At the WC level, ordered Rb0.5K0.5HI2 (#97) (remark: doubtful: it includes the strain energy of another functional's geometry) shows an excess enthalpy over a mechanical mixture of I4/mcm KHI2 and I4/mcm RbHI2 of 1.817 meV per atom.